Calculated properties

compound, symmetry, system, theory, volume [Å³ per atom]
Mn3FeGe3, "C2/m, no. 12", -, r2SCAN meta-GGA, 15.2
BaY2WTe6, "P21/m, no. 11", -, r2SCAN+rVV10, 32.7
BaZnSb2O5, P21/c, -, r2SCAN meta-GGA, 20.4
Ru5B2, "P63/mmc, no. 194", -, r2SCAN meta-GGA, 11.6
Cu4O2(SeO4)F2, C2, -, r2SCAN+U, 13.3
Nb2Mn, "P42/mnm, no. 136", -, r2SCAN meta-GGA, 16.6
Ni2Ga2O5, "Pmma, no. 51", -, r2SCAN+U, 10.0
Nb3Rh2As2, "P21/m, no. 11", -, r2SCAN+rVV10, 15.7
YMgCu4, "P63mc, no. 186", -, r2SCAN meta-GGA, 15.3
LaCu3AlTc3O12, "P2/c, no. 13", -, r2SCAN+U, 10.4
MgCoO2, "P3m1, no. 156", -, r2SCAN+U, 11.9
LaBiHfO5, "P-4, no. 81", spin polarization neglected, r2SCAN+rVV10, 14.8
La4Zn5P, Cmcm, -, r2SCAN meta-GGA, 25.6
HgMn2UO6, "R3, no. 146", -, r2SCAN+U+rVV10, 13.2
Ni3Pa2O8, "C2/m, no. 12", -, r2SCAN+U, 12.2
AlGeSe, "R-3m, no. 166", -, r2SCAN+rVV10, 24.2